With DFT-r2SCAN, we obtain for Cs3Pt (Pnma) (element: Pt) an average screening contribution to the Pt 4f7/2 shift of 1.07 eV.